Q: What does rev-vdW-DF2 give for Co(acac)2 adsorbed on Co/Si-terminated CoSi(100) (acac: acetylacetonate)?
A: The longest intra-adsorbate C-O bond length is 1.32 Å.

Task: estimate the LAK on r²SCAN geometries result for an O atom (bonded to 1 In, 1 Ga and 1 Zn; 3.83 Å from the defect) at an O vacancy holding one H (charge -1; as H on metal; the missing O was bonded to 3 In and 1 Zn; nearest metals Zn at 1.7 Å, In at 2.1 Å, In at 2.4 Å, In at 2.5 Å and In at 3.5 Å) in amorphous phase of In-Ga-Zn-O with 3:1:2 cation stoichiometry (remark: such values missed their lab check; a learned potential made the glass; it may ionize in a larger cell; metals trap two of the electrons, and in HSE06 such forms are almost never as stable as charge +1; the sign means little, as η is near 1).
Answer: ¹⁷O quadrupolar coupling constant C_Q 4.67 MHz

Task: estimate the hybrid DFT (HSE06) result for interstitial O near the interfaces of the Si(110)/SiO<sub>2</sub>/HfO<sub>2</sub> stack (0.7 Å into the amorphous SiO2 from interface 3, the second interface of SiO2 with HfO2, bonded to 1 Hf + 1 O at charge 0, bonded to 3 Hf at charge -2) (remark: one site in one model; this method missed its lab check).
Answer: isotropic hyperfine coupling constant A<sub>iso</sub> of the 17O nucleus with the most spin density, charge state -1 -54.3 MHz

Q: What does r²SCAN (VASP) give for interstitial Li at the single Shockley stacking fault (3,1) on (0001) in SiC (P63mc) (4H polytype, Zhdanov numbers counted towards the Si face, charge +1) (remark: not checked against measurements; uncertain by about 0.005 eV from the potential step across the fault)?
A: The ΔE<sub>seg</sub> (most stable site in or adjacent to the polar fault vs. the side where the guest is lower in energy, < 0 if bound) is 0.015 eV.

Q: What does DFT-PBEsol give for tetragonal (P42/nmc) ZrO2 with In on 6.25% of the cation sites and compensating vacancies on 1.56% of the O sites (clamped to the polar phase's (111) plane at 0% biaxial strain, in its own lowest orientation, one quasi-random Zr30In2O63 cell) (remark: the same calculation in r2SCAN+rVV10 missed its lab check)?
A: The tr(ε^S)/3 (static, relative) is 51.1, the static permittivity normal to the film at fixed strain, with its fourfold axis at about 55° to the film's normal is 50.9, the smallest principal component of the clamped static dielectric tensor is 20.5, the second-largest principal static permittivity at constant strain is 64.1 and the largest eigenvalue of the static dielectric tensor at fixed strain is 68.7.

Q: What does PBEsol + Landauer transport give for the Si-terminated fluorite NiSi2(111) / 8 C atoms per nm² / Si-terminated fluorite NiSi2(111) junction (listed from the bottom up, close-packed rows parallel, the two leads aligned) (remark: the same calculation in r2SCAN missed its lab check on sharp joins of pure metals; an idealized interface; a lower structure may exist)?
A: The resistance-area product is 2.73 fΩ m², the mean electron reflection probability is 62.6 % and the Landauer–Büttiker conductance per unit area is 0.2288 ×10¹⁵ S/m².

Q: What does transition-state theory on optB88-vdW//r²SCAN+rVV10 give for dichlorodimethylsilane adsorbed on a-Si<sub>3</sub>N<sub>4</sub> with an areal density of 4.3 per nm² for NH<sub>2</sub> and 4.3 per nm² for NH (1.16 nm² surface unit cell, gas-phase pressure of 10 Pa) (remark: not checked against measurements; one patch of a glass that a learned potential made; the slab has a lower form)?
A: The base-10 logarithm of the equilibrium fractional coverage of the intact adsorbate at 250 °C, without reactions is -7.6.

Task: estimate the B2GP-PLYP-D3(BJ)//ωB97X-D3(BJ) result for gaseous GeH2MeCl (name: chloro(methyl)germane) (remark: not checked against measurements; the ion is at best metastable).
Answer: VDE (anion) 2.04 eV

Q: What does DD-PBE0 give for amorphous indium gallium oxide (In:Ga = 1:1 in atomic ratio) with interstitial oxygen (at a site where it rests at charge 0 as a peroxide ion, with O bonded to Ga at 1.95 Å, and O bonded to Ga at 1.92 Å, Ga at 1.96 Å, Fermi level at the conduction band minimum, against ½O2) (remark: a learned potential made the glass; not checked against measurements, and a related check on crystals missed; one site in one model)?
A: The E<sub>f</sub> (q = 0) is 0.95 eV and the E<sub>f</sub> (q = -2) is -1.75 eV.

Q: What does r²SCAN+rVV10 give for (001)-oriented polar orthorhombic HfO<sub>2</sub> (space group Pca2_1) between short-circuited oxygen-terminated RuO<sub>2</sub>(100) electrodes (8 cation planes thick, rutile RuO2 strained to fit the film, abrupt single-domain model, polarization counted from cubic fluorite) (remark: not checked against measurements)?
A: The lower principal misfit strain in the electrode fitted to the film (+ tensile, − compressive) is -4.4 % and the maximum in-plane principal strain applied to the electrode to match the film (positive for tension) is -1.7 %.

Q: What does LAK on r²SCAN geometries give for an O atom (bonded to 2 In and 2 Ga at 2.07 to 2.23 Å) in a-InGaO (In:Ga = 1:2) (melt-quench model no. 2, without defects) (remark: such values missed their lab check; a learned potential made the glass; the sign means little, as η is near 1)?
A: The ¹⁷O quadrupolar coupling constant C_Q is 1.78 MHz.

Q: What does ωB97M-V//ωB97X-D3(BJ) give for the gas-phase silylation Nb((CH3)3CN)(N(CH3)2)3 + SiH4 → Nb((CH3)3CN)(N(CH3)2)2(SiH3) + HN(CH3)2 (remark: not checked against measurements)?
A: The 298 K reaction enthalpy is 71.6 kJ/mol, the Gibbs free energy change for the reaction at 100 °C and 1 bar is 49.6 kJ/mol, the Gibbs free energy change for the reaction at 200 °C and 1 bar is 43.8 kJ/mol, the Gibbs free energy change for the reaction at 300 °C and 1 bar is 38.0 kJ/mol and the Gibbs free energy change for the reaction at 400 °C and 1 bar is 32.3 kJ/mol.

Task: estimate the r²SCAN+rVV10 result for the etch step (*O)2SiF2 + PF3(g) → (*O)SiF3 + *OPF2 (PF3 breaking the Si-O back bond; once the site has reacted with 1 HF) on α-cristobalite SiO2(101) with 4.9 single silanols per nm² (1.63 nm² cell).
Answer: change in zero-point energy from the adsorbed reactant to the transition state 0.00 eV, ZPE(TS) − ZPE(separated reactants) 0.01 eV, vibrational zero-point correction to ΔE<sub>ads</sub> of the unreacted molecule 0.01 eV and change in zero-point energy from the separated reactants to the product 0.04 eV

Q: What does rev-vdW-DF2 give for an interstitial O atom beneath the Al<sub>3</sub>Ta(110) surface with Al termination (weakest-bound of 7 O_ads per cell (10.0 nm⁻²) taken to its lowest-energy site with depth between 2.15 and 5 Å, the rest remaining O_ads)?
A: The vibrational wavenumber of O in the frozen host (lowest of its three modes) is 285 cm^-1, the middle of three vibrational eigenfrequencies with only the O atom free to move is 358 cm^-1 and the highest of the three O normal-mode frequencies in a rigid host is 477 cm^-1.

Q: What does rev-vdW-DF2//r²SCAN+rVV10 give for the reaction Ta(NMe2)5 → C10H29N5Ta* + H* (by C-H scission; Ta(NMe2)5 = pentakis(dimethylamido)tantalum) at a full inhibitor layer of acetylacetone (enol) (bound by Hacac → C5H7O2* + ½ H2; 2.7 per nm²) on bare Cu(111) surface (lateral cell area: 1.48 nm²) (remark: not checked against measurements; a product has no bond to the surface, and might desorb; the inhibitors move aside, over an unknown barrier)?
A: The adsorbed-product state energy with respect to the isolated reactants is 0.24 eV.

Task: estimate the HSE06 on r²SCAN geometries result for a Zn atom (bonded to 5 O; 3.93 Å from the defect) at interstitial H (charge -1; as a hydroxyl; nearest metals Zn at 2.4 Å, Ga at 2.5 Å, Zn at 2.6 Å, In at 2.8 Å and In at 3.0 Å) in amorphous phase of In-Ga-Zn-O with 5:1:6 cation stoichiometry (remark: such values missed their lab check; a learned potential made the glass; it may ionize in a larger cell; metals trap two of the electrons, and in HSE06 such forms are almost never as stable as charge +1).
Answer: nuclear quadrupole coupling constant C_Q of ⁶⁷Zn -14.3 MHz

Task: estimate the RPBE//rev-vdW-DF2 result for ring cleavage of surface-bound cyclo[CCCH(O)CHCHCH] to give the open-chain species CHCHCHCCCHO* on Ru(10-11).
Answer: forward barrier E<sub>a</sub>,fwd, referenced to the adsorbed reactant 0.78 eV

Task: estimate the transition-state theory on r²SCAN+rVV10 result for the reaction Mo(CO)6 → Mo(CO)6* (between the inhibitors) at a full inhibitor layer of butylamine (bound by BuNH2 → C4H10N* + ½ H2; 5.9 per nm²), less one molecule per cell, on bare Mo(110) surface (1.54 nm² surface unit cell, gas-phase pressure of 10 Pa) (remark: not checked against measurements; from a constrained structure, not a true saddle; the top may be a constrained point on the way into the layer; with estimated vibrations).
Answer: log10 of the reverse rate constant in s⁻¹ at 250 °C -31.5 and log10 of the reaction probability per impingement at T = 250 °C -16.6

Q: What does scalar-relativistic Hartree-Fock give for an isolated system of one neutral technetium atom and one neutral indium atom (lowest-energy spin-unrestricted solution found) (remark: unlike r2SCAN's)?
A: The 2M_S at R = 0.8 Å is 2, the 2M_S at R = 0.9 Å is 2, the 2M_S at R = 1 Å is 2, the 2M_S at R = 1.1 Å is 2, the 2M_S at R = 1.4 Å is 2 and the 2M_S at R = 1.5 Å is 4.

Task: estimate the rev-vdW-DF2 result for the surface reaction SiClF* → SiCl* + F* on the Si-terminated PtSi(011) surface (axes b < a < c) (remark: not checked against measurements).
Answer: reaction energy with each species adsorbed separately -0.40 eV

Task: estimate the rev-vdW-DF2 result for Al(CH3CH(CH2)CH3)3 adsorbed on Al/Ni-terminated NiAl(110) precovered with 1.8 (Cp) per nm² (simulation cell of 1.64 nm² in the surface plane) (remark: an adsorbed state may be short-lived).
Answer: longest intra-adsorbate Al-C bond length 2.01 Å and longest intra-adsorbate C-C bond length 1.55 Å

Task: estimate the optB88-vdW//rev-vdW-DF2 result for Pd<sub>5</sub>Al<sub>3</sub> (Pbam) (remark: counts from a falsely ferromagnetic state of an element).
Answer: enthalpy of formation at 298 K (harmonic approximation) -0.840 eV per atom

Q: What does hybrid DFT (HSE06) give for a vacancy of O in theta-Al2O3 (C2/m) (charge +1, spin 1/2, on the O site with 3 Al at a mean 1.83 Å, about Cs symmetry, nucleus: O with 3 Al at 1.75 to 1.89 Å, 3.18 Å from the atom with the most spin, mean of 2 alike) (remark: this charge is never the stable one)?
A: The net p-electron spin within the atom's projector augmented-wave sphere is 0.010 electrons.

Q: What does r²SCAN+rVV10 give for one H2 molecule in organosilicate glass (SiCOH) with one methyl group to three Si (modelled as Si30C10O55H30) (at one cell's bottleneck, centred 2.27 Å from the nearest atom of the undisturbed glass, closest contact H to H 2.19 Å, at the transition state) (remark: the glass is a bond-switching model; the gas only turns or shifts at the saddle; the top is approximate, as no saddle converged)?
A: The QTAIM charge of the molecule is -0.01 e, the molecular bond distance d<sub>mol</sub> is 0.741 Å, the displacement of the most displaced atom of the amorphous host is 0.27 Å and the energy cost of deforming the glass is 0.02 eV.